Computed values

crystal & space group & case & theory & remark & result \\
\hline
orthorhombic ZrSi₂ & Cmcm & single-crystalline, (010) top surface, I ∥ [001], specularity parameter p = 0 at all surfaces & r2SCAN + a Boltzmann size-effect model & not checked against measurements; its bulk resistivity comes from a calculation that missed its lab check & ρ(295 K) of a square wire, w = h = 5 nm 43.5 micro-ohm cm; ρ(295 K) of a square wire, w = h = 10 nm 27.9 micro-ohm cm; ρ(295 K) of a square wire, w = h = 20 nm 19.9 micro-ohm cm \\
antipolar orthorhombic (Pbca) ZrO2 with Y on 6.25% of the cation sites, compensating vacancies on 1.56% of the O sites and uncompensated vacancies on 1.56% of the O sites & - & stress-free, one quasi-random Zr30Y2O62 cell & r2SCAN+rVV10 & - & effective coordination number around Y 6.4; mean Y bond length 2.257 Å; effective coordination number around Zr 6.6; mean Zr bond length 2.146 Å; effective coordination number around O 3.4; mean O bond length 2.149 Å \\
amorphous MoO₃ with 4.1 OH/nm² (model of the native oxide on Mo) & - & reaction OH* + H2 → H* + H2O, lateral cell area: 1.46 nm² & HSE06-D3(BJ)//r2SCAN+rVV10 & r2SCAN+rVV10 missed its lab check on barriers; a higher saddle may lie on the way; a lower path may exist; one patch of a glass that a learned potential made & E_a from the adsorbed state 1.42 eV; apparent activation energy relative to the separated reactants 1.26 eV \\
SrTiO₃ in the perovskite structure with 1 Zn and 2 La substituting for Ti and Sr, respectively, per 8 f.u. & - & most favorable arrangement found, P1 symmetry, no external stress & DFT-PBEsol & not checked against measurements & computed band gap E_g 1.7 eV \\
tetragonal LaCuAl₃ & I4mm & r²SCAN geometry & LAK & - & a-axis ρ₀λ figure of merit in the constant-mean-free-path approximation 18.9 ×10⁻¹⁶ Ω m²; ρ₀λ product along c (constant mean free path approximation) 23.7 ×10⁻¹⁶ Ω m²; ρλ product (constant mean free path, from the direction-averaged conductivity) 20.2 ×10⁻¹⁶ Ω m² \\
the gas-phase reaction Ti(SiH3)(OMe)3 → Ti(OMe)3 + SiH3 & - & - & a collision-limit estimate on ωB97M(2)//PBE0-D3(BJ) & not checked against measurements & upper-limit estimate of log10(k_∞ / s⁻¹) at T = 200 °C -2.8; upper-limit estimate of log10(k_∞ / s⁻¹) at T = 300 °C 1.2; upper-limit estimate of log10(k_∞ / s⁻¹) at T = 400 °C 4.0 \\
Si₄O₅N₂ in the amorphous state & - & one Xe atom, at one supercell's bottleneck, ringed by 8 Si, 3 N and 5 O atoms and centred 1.74 Å from the nearest atom of the empty host, with a closest Xe–O contact of 2.68 Å & rev-vdW-DF2 on r2SCAN+rVV10 geometries & not checked against measurements; a learned potential made the glass & permeation barrier (highest point on the lowest-barrier path through the glass, relative to the free gas) 2.66 eV; bottleneck energy of the easiest diffusion path through the glass, relative to the most stable site 2.18 eV \\
Ge–Si bond oxidation in GeF₃-SiH₃ (SiGe cluster model) by aqueous H₂O₂ & - & pathway other than the lowest located, oxidation via two or more elementary steps, 3 additional waters treated explicitly, 1 molar etchant & ωB97M-V/SMD//B3LYP-D4 & this method missed its lab check; rough, as a constrained structure stands in for a saddle; ωB97M-V's barriers for Ge and SiGe are far above those from measured etch rates & overall free-energy barrier ΔG‡ (25 °C, largest climb from the reactants or any earlier minimum) 80.8 kJ/mol \\
orthorhombic Lu₃Ni₂Ge₃ & Cmcm & r2SCAN-relaxed structure, a < b < c & LAK & - & ballistic-limit conductance per cross-sectional area, current crossing the (111) plane 0.297 ×10¹⁵ S/m² \\
wurtzite GaN containing 4.17 at.% boron relative to total cations & - & (0001) film, equibiaxial strain +1%, one SQS realization (Ga₄₆B₂N₄₈), single polarization domain & DFT (r2SCAN) & not checked against measurements & elastic modulus C11 351 GPa; elastic modulus C12 118 GPa; elastic modulus C13 92 GPa; elastic modulus C33 389 GPa; elastic modulus C44 102 GPa \\
free-standing GeO₂ in the rutile structure (P42/mnm, (110) slab, thickness = 4 cation layers) & - & 2×1 cell, with 2 × (O replaced by 2 F) on each face per 36 Å² cell & one-shot HSE06 on r2SCAN+rVV10 orbitals and geometries & not checked against measurements & surface energy per unit area (mean of both faces, relative to the crystal and free HF and H2O at 0 K) 0.0 J m⁻²; energy relative to the bulk rutile (P42/mnm) phase and free HF and H2O at 0 K 12.2 meV per cation; substitution energy per O replaced with 2 F, relative to the clean slab, with HF as reactant and H₂O as by-product (negative if exothermic) -1.099 eV; change in ionization potential relative to the bare film (from the bulk VBM, averaged over both surfaces) 1.14 eV \\
dissociation of gaseous Ru(PH₃) into Ru and PH₃ & - & - & r2SCAN-D4//ωB97X-D3(BJ) & not checked against measurements; a species has a lower, rearranged form; an atom's spin-orbit lowering may be too small & bond dissociation energy at 0 K 1.12 eV \\
hcp Ru(0001) / 7.2 O atoms per nm² / CsCl-type RuAl(110) junction & - & layers bottom-up, 15:8 surface cells, max. strain 2%, close-packed directions parallel & DFT (r2SCAN) & an idealized interface; a lower structure may exist & areal Bader charge density of the O -11.8 e/nm² \\
gadolinium-doped AlN, rocksalt phase, doping level 8.33% of cation sites & - & fully relaxed, single Al₄₄Gd₄N₄₈ SQS & r2SCAN+rVV10 & - & average AIM (Bader) charge of Al 2.53 e; average AIM (Bader) charge of Gd 1.88 e; average AIM (Bader) charge of N -2.48 e \\
Si-N scission by H₃PO₄ (aqueous, H-rich nitride or polysilazane cluster model SiH(NH₂)₂-NHSiH₃) & - & plus 3 explicit H2O, etchant conc. 1 M, proceeding associatively on a path other than the lowest found & ωB97M-V/C-PCM//B3LYP-D4 & this method missed its lab check; ωB97M-V's Si-N barriers are far below those from measured etch rates & overall free-energy barrier ΔG‡ (25 °C, largest climb from the reactants or any earlier minimum) 29.9 kJ/mol \\
HNEt2 adsorbed on bare Cu(111) & - & molecularly adsorbed at 1.14 per nm² & rev-vdW-DF2 & - & shortest bond from adsorbate N to surface Cu 2.16 Å \\
amorphous ternary oxide containing indium and zinc in a mole ratio of 1 to 3 & - & Zn atom (bonded to 4 O; 3.49 Å from the defect) at interstitial H (charge -1; as a hydroxyl; nearest metals In at 2.4 Å, Zn at 2.5 Å, Zn at 2.6 Å, Zn at 2.8 Å and Zn at 2.9 Å) & HSE06 on r2SCAN geometries & such values missed their lab check; a learned potential made the glass; it may ionize in a larger cell; metals trap two of the electrons, and in HSE06 such forms are almost never as stable as charge +1; includes a lasting rearrangement of the glass & C_Q(⁶⁷Zn) 18.9 MHz \\
gas-phase reaction InF3 + H2S → InF2(SH) + HF & - & - & transition-state theory on ωB97M-V//PBE0-D3(BJ) & not checked against measurements; the saddle lies below the separated products; the reactants first form a complex; the barrier from the reactants' complex may be much higher; at the collision or kT/h limit & log10(k′/s⁻¹), with k′ the pseudo-first-order rate constant at 100 Pa co-reactant and 400 °C 6.8 \\
rutile polymorph of TiO₂ & - & (001) epilayer at 25% of the pseudomorphic strain on WO₂, SG I4̄ & DFT-PBEsol & not checked against measurements & lowest optical phonon frequency ω(Γ) for the 24-atom cell with no LO-TO correction 21 1/cm; maximum optical phonon frequency at Γ (24-atom cell, LO–TO splitting neglected) 775 1/cm \\
antipolar orthorhombic Pbca ZrO₂ with a calcium cation fraction of 3.12% and a compensating oxygen-vacancy concentration of 1.56% of O sites & - & +1% biaxial strain relative to the polar phase's (001) plane, lowest-energy orientation for this phase, one Zr₃₁CaO₆₃ SQS cell & DFT (r2SCAN) & not checked against measurements & smallest of the three pseudocubic lattice parameters 5.018 Å; intermediate axis length of the pseudocubic unit cell 5.127 Å; longest edge of the pseudocubic cell 5.341 Å \\
scission of surface-bound Al(CH₂CHCH₂)(CH₃)₂ into surface-bound Al(CH₃)₂ and CH₂CHCH₂ on the Al/Ni termination of NiAl(110) & - & - & RPBE//rev-vdW-DF2 & the saddle has no imaginary mode on a rigid slab & forward barrier E_a,fwd, referenced to the adsorbed reactant 0.13 eV; transition-state energy referenced to the vapour-phase reactant 0.16 eV \\
wurtzite GaN & P63mc & Cd on Ga's site, charge -1, no free-carrier scattering, averaged over directions & PBEsol (partly with r2SCAN force constants) + T-matrix and Boltzmann transport & the same calculation in r2SCAN missed its lab check on dopants that give free carriers; the defect's scattering is probably a little low & defect density threshold for 10% suppression of κ_ph at T = 300 K 6.6e+18 per cm³; defect density threshold for 50% suppression of κ_ph at T = 300 K 1.1e+20 per cm³ \\
reaction HI* → H* + I* on Al-terminated θ-CuAl2(001) precovered with 13.7 O per nm² & - & simulation cell of 1.46 nm² in the surface plane & rev-vdW-DF2 & this method missed its lab check on clean surfaces' barriers; the layer has a lower arrangement that the search missed; the barrier may be far too high, as the path may not begin at the reactant's lowest pose; the saddle has no imaginary mode on a rigid slab; the surface itself rearranges; counts from the reactant's rearranged layer; the top may be too high, as its layer is in a higher form than the reactant's; may include a further rebuilding of the surface; the saddle is mainly another motion than the bond's breaking; it binds differently on the clean surface & transition-state energy relative to that on the clean surface, both referenced to the gas phase 1.31 eV \\
polar Pca2₁ ZrO₂ containing Ba on 3.12% of cation sites together with compensating O-site vacancies on 1.56% of O sites & - & +3% biaxial strain relative to the polar phase's (111) plane, lowest-energy orientation for this phase, one Zr₃₁BaO₆₃ SQS cell & HSE06 on r2SCAN+rVV10 geometries & not checked against measurements & computed band gap E_g (counting any defect levels) 5.3 eV \\